Task: estimate the DFT-HSE06 result for monoclinic W₈ZnN₉ in Cc (pair in the middle configuration) (remark: doubtful: the average over energy may be far from the value at the Fermi level itself, and can even change the other way).
Answer: mean density of states in a window of roughly ±0.4 eV centred on E_F 0.324 states/eV per atom

Task: estimate the optB88-vdW result for tetragonal Cu₂BaSb₂ in P4/nmm.
Answer: mean density of states in a window of roughly ±0.4 eV centred on E_F 0.317 states/eV per atom

Task: estimate the DFT-PBEsol result for tetragonal Ni₆CrSb in P4/mmm.
Answer: mean density of states in a window of roughly ±0.4 eV centred on E_F 1.054 states/eV per atom, near-E_F spin polarization 35.56 % and largest atomic spin magnetic moment 1.892 μB

Task: estimate the r2SCAN+SOC result for a neutral vacant In site (4-fold site) in orthorhombic In₂ScS₄ in Imma (28-site supercell).
Answer: mean density of states in a window of roughly ±0.4 eV centred on E_F 0.195 states/eV per atom